{"compound": "TiPdRhGa", "space_group": "I-4m2", "method": "GGA-PBEsol", "remark": "doubtful", "phonon resistivity ρ_ph perpendicular to c at room temperature [μΩ·cm]": 73.07, "phonon resistivity ρ_ph parallel to c at room temperature [μΩ·cm]": 21.21, "λ": 0.138, "mean free path of electrons at room temperature [nm]": 10.37}
{"compound": "MgHfZrAg intermetallic", "space_group": "P4mm, no. 99", "method": "r²SCAN", "phonon resistivity ρ_ph perpendicular to c at room temperature [μΩ·cm]": 16.58, "phonon resistivity ρ_ph parallel to c at room temperature [μΩ·cm]": 17.93, "λ": 0.228, "mean free path of electrons at room temperature [nm]": 12.73}
{"compound": "ScHfSn intermetallic", "space_group": "P4/nmm, no. 129", "method": "r²SCAN", "phonon resistivity ρ_ph perpendicular to c at room temperature [μΩ·cm]": 29.63, "phonon resistivity ρ_ph parallel to c at room temperature [μΩ·cm]": 97.61, "λ": 0.257, "mean free path of electrons at room temperature [nm]": 6.904}
{"compound": "CdSc2O (cadmium scandium oxide)", "space_group": "R3m, no. 160", "system": "at the lattice parameters of MgSc2O", "method": "GGA-PBEsol", "phonon resistivity ρ_ph perpendicular to c at room temperature [μΩ·cm]": 42.30, "phonon resistivity ρ_ph parallel to c at room temperature [μΩ·cm]": 164.8, "λ": 0.513, "mean free path of electrons at room temperature [nm]": 3.720}